DFT (LDA) gives O-deficient, Be-doped monoclinic Hf0.5Zr0.5O2 (P21/c), 3.12% of cation sites holding Be and 1.56% of O sites empty for charge neutrality (Zr16Hf15BeO63 SQS supercell, one configuration, matched to the polar phase's (111) plane at +2% biaxial strain, own lowest-energy orientation) (remark: not checked against measurements) an orientationally averaged static dielectric constant, clamped cell of 19.4, an out-of-plane static dielectric constant (constant strain, long axis ~55° and twofold axis ~55° from the film normal, normal inside the obtuse angle) of 19.5, a mean high-frequency relative permittivity of 5.22, a lowest principal clamped static permittivity ε^S of 16.9, an intermediate principal low-frequency dielectric constant at constant strain, ionic plus electronic of 20.3 and a largest principal static εr at constant strain of 21.1.
DFT (LDA) gives Ba-doped polar orthorhombic ZrO2 (Pca2₁) with Ba on 6.25% of cation sites and charge-compensating vacancies on 3.12% of O sites (stress-free, Zr30Ba2O62 SQS supercell, one configuration) an orientationally averaged static dielectric constant, clamped cell of 25.4, a static relative permittivity εr along the long axis a at constant strain of 22.3, a κ along b (static, fixed strain) of 25.6 and a static dielectric constant along the polar c axis at fixed strain of 28.2.
DFT (LDA) gives tetragonal (P42/nmc) Hf0.5Zr0.5O2 with Cr on 6.25% of the cation sites and compensating vacancies on 1.56% of the O sites (stress-free, one quasi-random Hf15Zr15Cr2O63 cell) (remark: the same calculation in r2SCAN+rVV10 missed its lab check; the tetragonal cell is distorted, and is tetragonal only on average) an orientationally averaged static dielectric constant, clamped cell of 35.2, a lowest principal clamped static permittivity ε^S of 20.8, an intermediate principal low-frequency dielectric constant at constant strain, ionic plus electronic of 41.4 and a largest principal static εr at constant strain of 43.2.
DFT (LDA) predicts that monoclinic P21/c Hf0.5Zr0.5O2 co-doped with Ga (9.38%) and V (9.38%) on the cation sublattice (stress-free, Hf13Zr13Ga3V3O64 SQS supercell, one configuration) has an orientationally averaged static dielectric constant, clamped cell of 21.7, a lowest principal clamped static permittivity ε^S of 16.8, an intermediate principal low-frequency dielectric constant at constant strain, ionic plus electronic of 23.2 and a largest principal static εr at constant strain of 25.2.
hybrid DFT (HSE06) predicts that polar orthorhombic (Pca21) Hf0.5Zr0.5O2 with Y on 6.25% of the cation sites, Ge on 3.12% of the cation sites and compensating vacancies on 1.56% of the O sites (stress-free, one quasi-random Zr15Hf14Y2GeO63 cell) has an orientationally averaged static dielectric constant, clamped cell of 23.6, a static relative permittivity εr along the long axis a at constant strain of 20.0, a κ along b (static, fixed strain) of 24.5 and a static dielectric constant along the polar c axis at fixed strain of 26.2.
DFT (LDA) predicts that rutile TiO2 with 1 Al for Ti and 1 F for O in 8 formula units (lowest arrangement found, (101) film clamped to the lattice of MoO2, space group P1, the ideal rutile cell's axes, single domain at 0 K and fixed strain) (remark: the same calculation in r2SCAN+rVV10 missed its lab check; a very soft mode makes the permittivity uncertain normal to the film; functionals disagree on how polar it is; for one orientation of the dopants; the cell is polar, so this may be a frozen ferroelectric's response; undoped rutile TiO2 comes out much too soft) has a ⟨εs⟩ of 285, a static dielectric constant perpendicular to the film of 139, a static dielectric constant ε0 in the a direction of 140, a static dielectric tensor component εbb of 423 and a static permittivity εc of 291.
DFT (r2SCAN) gives Hf0.5Zr0.5O2, tetragonal, S.G. P42/nmc (Hf16Zr16O64 SQS supercell, one configuration, matched to the polar phase's (011) plane at -3% biaxial strain, own lowest-energy orientation) (remark: the same calculation in r2SCAN+rVV10 missed its lab check; the tetragonal cell is distorted, and is tetragonal only on average) an orientationally averaged static dielectric constant, clamped cell of 19.1, a zero-frequency out-of-plane permittivity, strain-clamped, with the fourfold axis roughly 45° from the film normal of 15.0, a lowest principal clamped static permittivity ε^S of 13.9, an intermediate principal low-frequency dielectric constant at constant strain, ionic plus electronic of 20.6 and a largest principal static εr at constant strain of 22.8.
DFT (LDA) predicts that Ca-doped polar orthorhombic ZrO2 (Pca2₁) with Ca on 3.12% of cation sites and charge-compensating vacancies on 1.56% of O sites ((001) film, εxx = εyy = +1%, single SQS cell (Zr31CaO63)) (remark: not checked against measurements) has an orientationally averaged static dielectric constant, clamped cell of 25.5, a static dielectric constant normal to the film at fixed strain of 27.1, a mean high-frequency relative permittivity of 5.42, a static relative permittivity εr along the long axis a at constant strain of 21.9, a κ along b (static, fixed strain) of 27.6 and a static dielectric constant along the polar c axis at fixed strain of 27.1.